Computed values

scission of surface-bound Mo(CO)2(NO) into surface-bound Mo(CO)(NO) and CO on Mo(321)
functional: rev-vdW-DF2
remark: this method missed its lab check; the saddle has no imaginary mode on a rigid slab
E_TS − E_IS, with the adsorbed reactant as initial state: 0.54 eV

scission of surface-bound RhH(PF3) into surface-bound RhH and PF3 on Rh(111)
functional: RPBE//rev-vdW-DF2
remark: a ligand is bound by another atom than usual
E_TS − E_IS, with the adsorbed reactant as initial state: 0.15 eV

the reaction Ru(CH3C(CH2)CC(CH2)CH3)* → Ru* + CH3C(CH2)CC(CH2)CH3* on Ru(10-11)
functional: r²SCAN+rVV10//rev-vdW-DF2
remark: the same calculation in rev-vdW-DF2 missed its lab check; only an estimate, as no saddle converged
E_TS − E_IS, with the adsorbed reactant as initial state: 0.69 eV

scission of surface-bound CH2C(O)CC(CH)O into surface-bound CH2C(O)CCO and CH on Ir(211)
functional: rev-vdW-DF2
remark: this method missed its lab check
E_TS − E_IS, with the adsorbed reactant as initial state: 1.33 eV